## Ir(111)-(2×2) with 0.25 ML of O in fcc sites, surface O atom (bonded to H, and to Si of the adsorbate; 2.0 Å above the adsorbate-free surface's top heavy atom) beside reacted SiH2Cl2 (split into ClHSi (on Ir and O), OH (with O from the slab, with no bond to the surface) and Cl (on Ir)), areal coverage of 0.98 per square nanometer
r²SCAN ΔSCF on r²SCAN+rVV10 geometries results
remark: its lab check passed, but had no case like this; other products may be lower
O 1s BE (vs. E_F, one-point calibration to experiment): 531.23 eV

## amorphous Al2O3 with a surface fluorine density of 7.2 nm⁻², O atom (bonded to C, and to Al of the surface) of intact adsorbed CoCp(CO)2, areal coverage of 0.90 per square nanometer
HSE06 ΔSCF on r²SCAN+rVV10 geometries results
remark: its lab check passed, but had no case like this; one small patch, and a learned potential made the glass; the surface is metastable, as it has a lower form; a bond of the surface opens
O 1s XPS peak position on a binding-energy scale zeroed at the adsorbate-free surface's vacuum level and calibrated with one measured line: 540.12 eV
XPS chemical shift of O 1s from the substrate component: 2.40 eV